Calculations on BaZnSn<sub>2</sub>S<sub>6</sub> [C2/c, no. 15] with r²SCAN + SOC yield a valence spin splitting of 0.00 meV, a valence spin splitting coefficient α of 0.00 eV Å, a conduction spin splitting of 0.00 meV and a conduction spin splitting coefficient α of 0.00 eV Å.

Calculations on Bi<sub>2</sub>CuMnSe<sub>5</sub> [Cmc2<sub>1</sub>, no. 36] with r²SCAN+rVV10 yield an electrons per atom (filled shells, Bi 6s) of 1.9, a band centre from the Fermi level (filled shells, Bi 6s) of -10.83 eV, an electrons per atom (filled shells, Bi 6p) of 2.4, an electrons per atom (filled shells, Cu 3d) of 9.6, a band centre from the Fermi level (filled shells, Cu 3d) of -2.44 eV and an electrons per atom (filled shells, Mn 3d) of 5.3.

With r²SCAN, we obtain for Fe<sub>3</sub>Ni [P4/mmm, no. 123] a permittivity at 633 nm (ε1) of -1.9 and a permittivity at 633 nm (ε2) of 23.

With r²SCAN, we obtain for silver tantalate [Pnma, no. 62] a mean Bader charge (Ag) of 0.72 e, a mean Bader charge (Ta) of 3.06 e and a mean Bader charge (O) of -1.26 e.